Task: estimate the transition-state theory on HSE06-D3(BJ)//r²SCAN+rVV10 result for MoCl5 adsorbed on a full inhibitor layer of (dimethylamino)trimethylsilane (bound by SiMe3(NMe2) + H* → SiC3H9* + C2H7N; 2.5 per nm²) on amorphous HfO2 with 6.7 OH per nm² (1.19 nm² cell, gas at 10 Pa) (remark: not checked against measurements; one patch of a glass that a learned potential made; with estimated vibrations).
Answer: log10(θ) at adsorption-desorption equilibrium for the intact molecule, 400 °C, reactions ignored -6.5

Q: What does r²SCAN+rVV10//rev-vdW-DF2 give for the fragmentation of adsorbed CHCHC into CHC and CH adspecies on Si-terminated NiSi₂(111) (remark: not checked against measurements)?
A: The energy of reaction with all species adsorbed separately is 1.66 eV.